Calculated properties

DFT (PBEsol) run on ScInN2 [C2/m] finished: me* = 0.44 m0
DD-PBE0 run on Cs2GeF2Cl4 [I4/mmm], +1% biaxial strain in the (001) plane finished: calculated min. direct gap = 6.847 eV
MACE-MPA-0+D3(BJ) (machine-learned potential) run on C2SbO3 [C2/m] (remark: doubtful: it relaxed to a cell whose proportions differ from the given one's by over 8%) finished: bulk modulus K = 22 GPa
optB88-vdW run on orthorhombic CrVB [#46] (remark: doubtful: the cell and its end members may not have kept one structure) finished: mixing energy relative to Cr2B and V2B in the I4/mcm structure = -14.23 meV atom⁻¹
DFT (PBEsol) run on trigonal GaBP2 [#156], under uniaxial strain of -1% in the [1-100] direction finished: strain energy = 1.018 meV atom⁻¹, axial stress under uniaxial loading (tensile positive) = -2.057 GPa
PET-OMAD-S (machine-learned potential) run on monoclinic SnAu2Sb2 [#12] finished: average volume per atom = 24 Å3/atom
PET-OMat-S (machine-learned potential) run on 1T-platinum ditelluride, under uniaxial strain of -1% in the [11-20] direction finished: lowest q = 0 optical phonon frequency ν_opt (minus sign if imaginary) = 108.8 cm^-1
PET-MAD-S 1.6 (machine-learned potential) run on CaOCl [C2/m] finished: bulk modulus K = 26 GPa